crystal; functional; remark; static dielectric constant
amorphous In-Sn-Al-Zr-O (cation ratio In:Sn:Al:Zr = 38:24:21:17); r2SCAN; a learned potential made the glass; 15.6
amorphous Al21.8Hf19.3O34.2N24.7; r2SCAN; a learned potential made the glass; 16.5